Calculated properties

crystal  space group  theory  position of the strongest Raman peak above 50 cm⁻¹ [cm⁻¹]  dS/dΩ of the strongest Raman line with ω > 50 cm⁻¹ [10⁻⁹ per cm and steradian]  Raman efficiency summed over all non-longitudinal modes above 50 cm⁻¹ [10⁻⁹ per cm and steradian]  integrated intensity of the dominant Raman line normalised to the sum over all lines above 50 cm⁻¹ (LO lines excluded) [%]  highest zone-centre vibrational wavenumber excluding the longitudinal-optical (LO) shift [cm⁻¹]
VBeRbS<sub>4</sub>  I-4  r2SCAN+rVV10  438  2014.7  4927.1  41  626